1. CrAl3 in #221: DFT-r2SCAN wavelength of the reflectance dip 630 nm, reflectance R(λ_dip) 55 %
2. Cs2TlCoF6 in #71: DFT-HSE06 magnitude of the largest Co magnetic moment within atomic spheres 3.20 μ_B, magnitude of the largest F magnetic moment within atomic spheres 0.10 μ_B